DFT results

## amorphous Ga-Zn oxide (Ga:Zn = 2:1), Ga atom (neighbours O at 1.84, 1.85 and 1.91 Å; H at 1.57 Å; nearest metal Zn at 2.96 Å; 1.57 Å from the defect) at interstitial H (charge -1; as H on metal; nearest metals Ga at 1.6 Å, Ga at 2.7 Å, Zn at 2.8 Å, Zn at 3.0 Å and Ga at 3.0 Å)
HSE06 on r2SCAN geometries results
remark: such values missed their lab check; a learned potential made the glass; usually not the lowest form at this charge; includes a lasting rearrangement of the glass
quadrupole interaction constant C_Q of the ⁷¹Ga nucleus: 22.8 MHz
EFG asymmetry parameter η: 0.47

## amorphous form of Ga$_{2}$O$_{3}$, Ga atom (bonded to 5 O; 3.24 Å from the defect) at an O vacancy (charge +2; the missing O was bonded to 3 Ga; nearest metals Ga at 1.8 Å, Ga at 2.5 Å, Ga at 2.5 Å, Ga at 2.5 Å and Ga at 3.1 Å)
LAK on r2SCAN geometries results
remark: such values missed their lab check; a learned potential made the glass; includes a lasting rearrangement of the glass; the sign means little, as η is near 1
quadrupole interaction constant C_Q of the ⁷¹Ga nucleus: 15.9 MHz

## a-In-Ga-O (cation ratio In:Ga = 1:5), Ga atom (bonded to 4 O; 3.68 Å from the defect) at an O vacancy holding one H (charge +1; as H on metal; the missing O was bonded to 1 In and 2 Ga; nearest metals Ga at 1.9 Å, Ga at 2.1 Å, In at 2.2 Å, Ga at 3.6 Å and Ga at 3.6 Å)
LAK on r2SCAN geometries results
remark: such values missed their lab check; a learned potential made the glass
quadrupole interaction constant C_Q of the ⁷¹Ga nucleus: 12.7 MHz

## amorphous In-Ga-Zn oxide (In:Ga:Zn = 1:4:1), Ga atom (bonded to 4 O; 3.16 Å from the defect) at an O vacancy holding two H (charge +2; as one H on metal and a hydroxyl; the missing O was bonded to 1 In, 1 Ga and 2 Zn; nearest metals Zn at 1.9 Å, Zn at 2.0 Å, Ga at 2.2 Å, In at 2.4 Å and Ga at 3.5 Å)
LAK on r2SCAN geometries results
remark: such values missed their lab check; a learned potential made the glass; the structure isn't a minimum in HSE06
quadrupole interaction constant C_Q of the ⁷¹Ga nucleus: 12.6 MHz